Simulation summary

## Ag2Al2Se3Te [C2], Sb substituting for Te, 1 in 4
optB88-vdW results
remark: doubtful: it includes the strain energy of another functional's geometry
energy of substitution: 1.45 eV

## Y₅PtSe₄ [Fmmm], P_Se defect (site 1 of 2), 1 in every 12 substituted
DFT (PBEsol) results
energy of substitution: 0.32 eV

## GeSe₂ (germanium diselenide) [I4̄2d], Pb_Ge defect, 1 in every 10 substituted
HSE06 hybrid DFT results
remark: doubtful: it includes the strain energy of another functional's geometry
energy of substitution: 0.76 eV

## CdZn5S3Se3 [Cm], Al substituting for Zn (site 3 of 5), 1 in 15
vdW-DF-cx results
remark: doubtful: it includes the strain energy of another functional's geometry
energy of substitution: 0.76 eV

## Sn₃PtS₄Se₄ [P3m1], Ga_Sn defect (site 1 of 3), 1 in every 9 substituted
SG4 results
remark: doubtful: it includes the strain energy of another functional's geometry
energy of substitution: 0.35 eV

## BaIr [P6₃/mmc], Pt_Ir defect (site 1 of 2), 1 in every 16 substituted
r2SCAN+SOC results
remark: doubtful: it includes the strain energy of another functional's geometry
energy of substitution: -1.03 eV

## In₄Te₂SeS [R3m], I_Te defect (site 2 of 2), 1 in every 8 substituted
r2SCAN+D4 results
remark: doubtful
energy of substitution: 0.64 eV

## ullmannite-type IrSbSe [P2₁3], Ru_Ir defect, 1 in every 8 substituted
r2SCAN meta-GGA results
energy of substitution: 1.10 eV

## La4PoTe3 [Pm-3m], Bi substituting for Po, 1 in 4
optB88-vdW results
remark: doubtful: it includes the strain energy of another functional's geometry
energy of substitution: 0.26 eV

## TaPd [P4/nmm], Pb_Pd defect, 1 in every 16 substituted
HSE06 hybrid DFT results
remark: doubtful: it includes the strain energy of another functional's geometry
energy of substitution: 2.36 eV

## WMo₂Al₈ [C2/m], Ga_Al defect (next to 8 Al, 3 Mo and 1 W), 1 in every 24 substituted
r2SCAN meta-GGA results
energy of substitution: 0.29 eV

## FeAl₃Si₂ [I4cm], Co_Fe defect, 1 in every 4 substituted
SevenNet-0 (machine-learned potential) results
energy of substitution: 0.14 eV

## Pt₂Al₃ [P3̄m1], Sc_Al defect (6-fold site), 1 in every 18 substituted
HSE06 hybrid DFT results
energy of substitution: 0.15 eV

## SrMg₂Pd [Cmcm], La_Sr defect, 1 in every 8 substituted
HSE06 hybrid DFT results
energy of substitution: -0.31 eV

## WMoS₂Se₂ [P6̄m2], substitutional vanadium impurity at the tungsten site (next to 6 S), 1 in every 6 substituted
r2SCAN+rVV10 results
energy of substitution: -0.41 eV

## WAl₁₂ [Im3̄], Ge_W defect, 1 in every 4 substituted
r2SCAN meta-GGA results
energy of substitution: 2.65 eV

## Ba2ScPd4Sb3 [C222], Rb substituting for Ba, 1 in 6
OFR2 results
remark: doubtful: it includes the strain energy of another functional's geometry
energy of substitution: 1.87 eV

## EuFe₂Si₂ [I4/mmm], Ru_Fe defect, 1 in every 10 substituted
DFT (PBEsol) results
remark: doubtful
energy of substitution: -0.37 eV

## Pd₇Cu₄Ga [P3̄m1], Ag_Pd defect (next to 6 Cu and 8 Pd), 1 in every 21 substituted
DFT (PBEsol) results
energy of substitution: 0.01 eV

## Fe₂Ge [P6̄2m], Al_Fe defect (12-fold site), 1 in every 18 substituted
DFT (PBEsol) results
energy of substitution: 0.40 eV

## α-cobalt [P6₃/mmc], Zr_Co defect, 1 in every 36 substituted
MACE-MPA-0 (machine-learned potential) results
energy of substitution: 0.30 eV

## La₂AgBi [P4/mmm], Cd_Ag defect, 1 in every 8 substituted
MACE-MPA-0 (machine-learned potential) results
energy of substitution: -0.10 eV

## KHgTlTe [F4̄3m], Bi_Te defect, 1 in every 8 substituted
DFT-LDA results
remark: doubtful: it includes the strain energy of another functional's geometry
energy of substitution: 1.50 eV

## LaB₂C [R3̄m], Sc_La defect (3-fold site), 1 in every 6 substituted
SevenNet-l3i5 (machine-learned potential) results
energy of substitution: -0.04 eV